Simulation summary

Crystal, Symmetry, Case, Functional, Remark, Base-10 logarithm of the point-defect diffusivity (cm²/s) at 300 °C for migration within the basal plane
Al5W, P6322, V_Al-V_W divacancy, PBEsol + transition-state theory with r2SCAN vibrations, the same calculation in r2SCAN missed its lab check on diffusion in compounds; a lower path may exist, -32.4